First-principles data

When an O atom (bonded to 2 In and 2 Zn; 2.64 Å from the defect) at an O vacancy (charge +2; the missing O was bonded to 3 In and 1 Ga; nearest metals Ga at 2.1 Å, In at 2.4 Å, In at 2.4 Å, In at 2.6 Å and In at 3.1 Å) in amorphous InGaZnO4 of low density (5.53 g/cm³) is calculated with HSE06 on r2SCAN geometries (remark: such values missed their lab check; a learned potential made the glass; the sign means little, as η is near 1), the ¹⁷O quadrupole coupling constant (C_Q) is -1.81 MHz.